crystal, space group, case, theory, remark, result
clean monoclinic HfO2(001) surface, -, "surface Hf atom (bonded to 6 O, and to F of the adsorbate; 1.2 Å below the adsorbate-free surface's top heavy atom) beside reacted XeF2 (split into Xe (on Hf) and 2 × F (on Hf)), areal coverage of 0.95 per square nanometer", r²SCAN on r²SCAN+rVV10 geometries, "the surface is metastable, as it has a lower form; other products may be lower", "Bader charge of Hf (ground state) 2.63 e; Bader charge of Hf (with the core hole, counting its charge) 2.78 e"
2H-AlN, -, "carbon–silicon complex (C_N–Si_Al), charge +1, spin 1/2, about Cs symmetry, nucleus: N with 4 Al at 1.87 to 1.93 Å, 3.07 Å from the atom with the most spin", r²SCAN on HSE06 geometries, in a test radical the isotropic part was over 25% off the all-electron value, isotropic ¹⁴N hyperfine coupling a 8.20 MHz; axial ¹⁴N hyperfine coupling b (A∥ = a + 2b) 3.81 MHz
ceria (CeO2), "Fm-3m, no. 225", "platinum atom occupying a cerium lattice site (Pt_Ce), under the most favourable growth conditions for the dopant, Δμ_Pt = 0 eV and Δμ_Ce = -8.97 eV relative to the elemental phases", r²SCAN with HSE06 band edges, not checked against measurements, formation energy with Fermi level at valence band top (charge -1) 5.04 eV; formation energy with Fermi level at valence band top (charge -2) 6.71 eV; formation energy with Fermi level in mid gap 2.60 eV
the gas-phase ligand exchange TaH3(CH3O)2 + SiH4 → TaH4(CH3O) + SiH3OCH3, -, -, r²SCAN-D4//ωB97X-D3(BJ), not checked against measurements, reaction enthalpy at 298 K 128.2 kJ/mol
the reaction SiI2N(CH3)2* → SiIN(CH3)2* + I* on Sc/Si-terminated ScSi(010) (axes c < a < b), -, -, optB88-vdW//rev-vdW-DF2, the same calculation in rev-vdW-DF2 missed its lab check; the saddle is mainly another motion than the bond's breaking; a reactant or product has no intact minimum, activation barrier from the adsorbed reactant 0.06 eV
BAs (F-43m) with S replacing 1.56% of the As atoms (5.7×10²⁰ cm⁻³), -, "neutral dopants on a regular lattice, r2SCAN cell of the dopant-free crystal, SOC off", LAK on r²SCAN geometries, the same calculation in HSE06 missed its lab check, calculated change in the band gap (undoped host with as many electrons in jellium) -0.004 eV; optical effective mass (undoped host with as many electrons in jellium) 0.335 m_e; unscreened plasma energy (undoped host with as many electrons in jellium) 1.53 eV
4H-SiC, -, "chlorine–nitrogen complex (Cl_C–N_C), 4H polytype, charge -1, spin 1/2, on the hexagonal site of C and the hexagonal site of C, about C1 symmetry, nucleus: Cl with 2 Si at 2.14 to 2.43 Å, part of the defect, 2.43 Å from the atom with the most spin", r²SCAN on HSE06 geometries, -, quadrupole coupling eQVzz/h of ³⁵Cl -22.4 MHz; net spin on the atom (in its Voronoi cell) 0.019 electrons
gas-phase dissociation La(OH)(OEt)2 → La(OEt)2 + OH, -, -, B2GP-PLYP-D3(BJ)//ωB97X-D3(BJ), not checked against measurements, bond dissociation energy at 0 K 5.09 eV
amorphous InGaZnO_x (In/Ga/Zn molar ratio 2/1/3), -, "O atom (of a hydroxyl; neighbours Zn at 2.05 Å (which has 4 O), Zn at 2.13 Å (4 O), In at 2.29 Å (6 O); H at 0.967 Å; 0.97 Å from the defect) at interstitial H (charge -1; as a hydroxyl; nearest metals Zn at 2.5 Å, Zn at 2.6 Å, In at 2.8 Å, Ga at 3.0 Å and In at 3.2 Å)", LAK ΔSCF on r²SCAN geometries, "a learned potential made the glass; it may ionize in a larger cell; metals trap two of the electrons, and in HSE06 such forms are almost never as stable as charge +1; includes a lasting rearrangement of the glass; without the cell's charged background, about 0.2 eV higher per unit of positive charge", core-level O 1s binding-energy shift (relative to its element's mean in the defect-free film) 1.78 eV
amorphous In-Ga oxide (In:Ga = 2:1), -, "In atom (bonded to 7 O at 2.15 to 2.60 Å), defect-free, quenched sample 5", r²SCAN, "such values missed their lab check, which had only other elements; a learned potential made the glass", quadrupole coupling C_Q of ¹¹⁵In 206 MHz; field-gradient asymmetry η 0.26
F_O in amorphous In-Ga-Zn-O (In:Ga:Zn = 1:4:1), -, -, HSE06 (relaxed in HSE06), "a learned potential made the glass; not checked against measurements; some of the neutral vacancies are shallow in r2SCAN, and may ionise in a larger cell", "standard deviation over sites of the Fermi level, counted upwards from the conduction band minimum, at which the ion takes two electrons and parts into a neutral O vacancy and a distant ion (charge +1) 0.28 eV"
ordered In0.25Al0.75P, "P-43m, no. 215", "potassium atom occupying an indium lattice site (K_In), chemically ordered alloy, elemental reservoirs (Δμ_i = 0 for all species)", HSE, not checked against measurements, formation energy with Fermi level at valence band top (charge -2) 6.45 eV
α-cristobalite SiO2(101) with 4.9 single Si-OH groups per nm², -, "reaction O-Fe(C5H5)* + N2H4 → O-Fe(NHNH2)* + CpH (co-reactant's ligand exchange; following O-H* + FeCp2 → O-Fe(C5H5)* + CpH; the grafted Fe is bonded to one O and one OH of the surface), 1.63 nm² surface cell", transition-state theory on RPBE//r²SCAN+rVV10, r2SCAN+rVV10 missed its lab check on barriers; a lower path may exist, "log10 of the rate constant of crossing the barrier in s⁻¹ (from the adsorbed state, 400 °C) 2.7"
splitting of SiH(CH3)3* into SiH(CH3)2* and CH3* on the (110) face of molybdenum with preadsorbed fluorine at 10.7 × 10¹⁴ cm⁻², -, surface cell area 1.12 nm², rev-vdW-DF2, "this method missed its lab check on clean surfaces' barriers; the layer rearranges into a higher form than its reference, and a lower one may exist; the layer has a lower arrangement that the search missed; only an estimate, as no saddle converged", activation barrier from the adsorbed reactant 1.44 eV
HI* + Cl* → HCl* + I* over Ir(111) at an Cl precoverage of 7.8 per nm², -, surface cell area 1.03 nm², RPBE//rev-vdW-DF2, "not checked against measurements; the layer rearranges into a higher form than its reference, and a lower one may exist; the search may have missed a lower arrangement of the layer", reaction energy (each species adsorbed separately) -1.28 eV
sapphire (Al2O3), -, "molybdenum interstitial (Mo_i), net spin moment: 3 μB for charge +3, 2 μB for charge +2", DD-r²SCAN, the same atoms are lower as another defect; such values missed their lab check, "relaxation energy (charge +3, from the geometry of charge +2) 1.43 eV; Huang Rhys factor (charge +3, from the geometry of charge +2) 22; effective phonon energy (charge +3, along the +3/+2 configuration coordinate) 58 meV; relaxation energy (charge +2, from the geometry of charge +3) 1.48 eV; Huang Rhys factor (charge +2, from the geometry of charge +3) 21; effective phonon energy (charge +2, along the +3/+2 configuration coordinate) 62 meV"